We ran PET-OMat-S (machine-learned potential) on PtPdAuCd in P2/m and found that its lowest Γ-point phonon frequency excluding acoustic modes (imaginary reported as negative) is 65.09 cm⁻¹. When CoCu intermetallic in P$\bar{6}$m2, no. 187 (-2.4% biaxial strain in the (11-20) plane, other dimensions held) is calculated with WC, the magnetic moment per atom is 0.81 μB/atom. When pyrochlore AgTaO$_{3}$ in Fd$\bar{3}$m, no. 227 is calculated with DFT-r2SCAN, the heat of formation is -2.17 eV atom⁻¹. We ran WC on ordered Si$_{0.75}$Ge$_{0.25}$O$_{2}$ in Cmmm, no. 65 (remark: doubtful: it includes the strain energy of another functional's geometry) and found that its heat of formation is -2.45 eV atom⁻¹. When potassium iodide (KI$_{3}$) in I4/mmm, no. 139 is calculated with PBE+D3(BJ), the atomic volume is 39.6 Å³ per atom. We ran DFT (LDA) on a nanosheet of ordered GaSe$_{0.25}$S$_{0.75}$ (remark: doubtful) and found that its ionization potential (IP) is 6.40 eV. We ran PET-OMat-S+D3(BJ) (machine-learned potential) on HgMg$_{3}$S$_{3}$Se in P3m1, no. 156 and found that its C$_{44}$ is 14.10 GPa. When TaNbN2 in P3m1 (+1% uniaxial strain along [11-20]) is calculated with DFT-PBEsol, the ⟨ε$_{⊥}$⟩ is -0.241 %.